With DFT (LDA), we obtain for Al6PAs2Sb3 (P3m1) a volume per atom of 25 Å3/atom.
With GFN1-xTB (tight binding), we obtain for hexagonal ZrWS4 (P-6m2) (+2% biaxial strain in (0001), no Poisson relaxation) (remark: doubtful: it relaxed to a cell whose proportions differ from the given one's by over 8%) a calculated bandgap energy of 0.0 eV.
Calculations on cubic GaAlC (F-43m) with r²SCAN+SOC yield an enthalpy of formation of 1.0 eV per atom.
Calculations on a sheet of Sc2Se2Te with DFT (r2SCAN) (remark: doubtful) yield an electron affinity χ of 4.9 eV.
Calculations on triclinic AsNbO4 (P-1) with DFT-PBEsol yield a volume per atom of 13 Å3/atom.
Calculations on hexagonal La2CoP2Se (P-6m2) with DFT-PBEsol yield a magnetization M of 0.5 μ_B/atom.
Calculations on Al4PAs3 (Pmm2) (-2.4% biaxial strain in the (001) plane, other dimensions held) with r²SCANh yield a calculated lowest direct band-gap energy E_dir of 2.209 eV.
Calculations on orthorhombic ScNbO4 (Pmn21) (-1% strain applied along the [001] axis) with DFT-PBEsol yield a unit-cell parameter a of 3.384 Å, a lattice parameter b of 7.608 Å, a lattice constant c of 5.253 Å, a density of 4.956 g/cc, a mean NN distance of 1.960 Å and a minimum first-shell coordination distance d_min of O of 1.840 Å.
Calculations on monoclinic Sn7Si5 (Cm) with SevenNet-0 (machine-learned potential) yield an enthalpy of formation of 0.1 eV per atom.
Calculations on CsInHf2O6 (P4/mmm) (at 3 GPa) with HSE06@PBE yield a calculated bandgap energy of 1.4 eV.
With WC, we obtain for tetragonal Fe2CoPd (P4/mmm) (strained +1.5% in shear between [100] and [001]) a DOS near EF (about ±0.2 eV) of 0.967 states/eV per atom, an average electron speed at the Fermi level of 3.583 10⁵ m/s, a spin polarization near the Fermi level of -62.04 % and a largest local spin magnetic moment μ_spin of 2.735 μB.
Calculations on anatase (TiO2) (starting from the anatase phase) with hybrid DFT (HSE06) yield a calculated bandgap energy of 3.6 eV. Experiment gives it a band gap of 3.2 eV (anatase, bulk value).